| Compound | Symmetry | System | Theory | Remark | Result |
|---|---|---|---|---|---|
| freestanding (111)-oriented HfO2 thin film 8 cation layers thick, cut from the ferroelectric orthorhombic Pca2_1 phase | - | bulk polarization along c, pristine surfaces | one-shot HSE06 on r²SCAN+rVV10 orbitals and geometries | not checked against measurements; the k-mesh can miss a band edge | EA (bulk band edge, positive polar face) 0.10 eV; χ (bulk CBM, P⁻ surface) 3.77 eV |
| single gas-phase pair of neutral Na and In atoms | - | most stable electronic state found, E = 0 for the dissociated atoms | scalar-relativistic r²SCAN | not checked against measurements | E_int at R = 1.8 Å 4.283 eV; E_int at R = 2 Å 2.106 eV; E_int at R = 2.2 Å 0.786 eV; E_int at R = 2.4 Å 0.040 eV; E_int at R = 2.6 Å -0.364 eV |
| gaseous ScMe | - | name: methylscandium | binary-encounter-Bethe (BEB) theory on Hartree-Fock orbitals with an ωB97M-V threshold | not checked against measurements; its ionization threshold is unsure; Hartree-Fock's electronic state may differ from DFT's; spin-contaminated | maximum total ionisation cross section by electron impact 8.31 Å²; electron energy at the ionization cross section maximum 56 eV |
| polar orthorhombic (Pca21) Hf0.5Zr0.5O2 with Mg on 3.12% of the cation sites and compensating vacancies on 1.56% of the O sites | - | (001) film at +2% biaxial strain, one quasi-random Zr16Hf15MgO63 cell, uniform polarization reversal with oxygen crossing the cation planes, through Pbcm | r²SCAN+rVV10 | - | mean displacement of the anion sublattice relative to the cation sublattice 0.736 Å; path-averaged effective charge of an anion -2.06 e |
| one nitrogen atom introduced into the amorphous Ta2N structure | - | mean value for the set of cells | r2SCAN | not checked against measurements; a learned potential made the glass | zero-point correction to the solution energy at the most stable site (from N2 gas) 0.03 eV |
| the second intermediate in the aqueous cleavage of the Ge-S bond of Ge(OH)3-SGeH3 (a cluster model of sulfur-passivated germanium) by H2O2 (keeping its O-O bond) | - | 3 further explicit waters, etchant at 1 mol/L, associative path; at this point: adduct | B3LYP-D4/C-PCM | - | Ge–S distance to the leaving group 2.698 Å |
| 4H-SiC | P63mc, No. 186 | (Ge_Si + H_i) complex, 4H polytype, charge 0, spin 1/2, on the quasi-cubic site of Si, about Cs symmetry, nucleus: Si with 4 C at 1.87 to 1.89 Å, 3.97 Å from the atom with the most spin, mean of 2 alike | DD-PBE0 on HSE06 geometries | this charge is never the stable one; the isotropic part lacks core polarization | isotropic HFCC of ²⁹Si -30.0 MHz; ²⁹Si dipolar hyperfine coupling T (A∥ = a_iso + 2T) -3.11 MHz |
| clean TiN(100) | - | ordered monolayer of the phosphonic acid C12H27O3P (R-PO(OH)2 → RPO3H* + ½ H2, R = dodecyl), molecular coverage 3.74 nm⁻², 1 per periodic cell | r²SCAN+rVV10 on rev-vdW-DF2 geometries | not checked against measurements | SAM formation energy per molecule vs the unfunctionalized surface and gas-phase precursor (negative if exothermic) -4.32 eV; work function Φ of the uncoated substrate 2.80 eV |